Calculated properties

* MoRu2Ni (P4/mmm, no. 123), iron dopant on a ruthenium site, 1 of 16 replaced: DFT (PBEsol) substitution energy E_sub 0.0 eV
* L12 Pt3Sn, antimony dopant on a tin site, 1 of 8 replaced: rev-vdW-DF2 substitution energy E_sub 0.9 eV
* Ta5VCN5 (P3m1, no. 156), tin dopant on a vanadium site, 1 of 4 replaced: TM (remark: doubtful: it includes the strain energy of another functional's geometry) substitution energy E_sub 4.9 eV
* 1T-SnSe2 (P-3m1, no. 164), lithium dopant on a tin site, 1 of 9 replaced: HSE06 hybrid DFT (remark: doubtful: it includes the strain energy of another functional's geometry) substitution energy E_sub 2.8 eV
* Fe3Pt5 (P2/m, no. 10), nickel dopant on an iron site (next to 2 Fe and 10 Pt), 1 of 12 replaced: DFT (PBEsol) substitution energy E_sub 0.3 eV
* Rb2MnSe2 (Ibam, no. 72), potassium dopant on a rubidium site, 1 of 12 replaced: r2SCAN meta-GGA (remark: not the ground state) substitution energy E_sub 0.0 eV
* Ba2CdS3 (Pnma, no. 62), strontium dopant on a barium site (10-fold site), 1 of 16 replaced: HSE06 hybrid DFT (remark: doubtful: it includes the strain energy of another functional's geometry) substitution energy E_sub 0.3 eV
* IrN2 (P21/c), B substituting for N (site 1 of 2), 1 in 24: DFT (PBEsol) substitution energy E_sub 0.4 eV
* Hf3MoC4 (P-1, no. 2), boron dopant on a carbon site (next to 5 Hf and 1 Mo), 1 of 16 replaced: MACE-MPA-0 (machine-learned potential) substitution energy E_sub 1.0 eV
* Au2GaTe3 (Cc, no. 9), bromine dopant on a tellurium site (site 3 of 3), 1 of 18 replaced: DFT (PBEsol) substitution energy E_sub -0.2 eV
* Zr6AuBi2 (P31m), Nb substituting for Zr (11-fold site), 1 in 18: HSE06 hybrid DFT substitution energy E_sub 1.2 eV
* rhombohedral BaBiO3, magnesium dopant on a bismuth site (site 1 of 2), 1 of 6 replaced: HSE06 hybrid DFT substitution energy E_sub -2.6 eV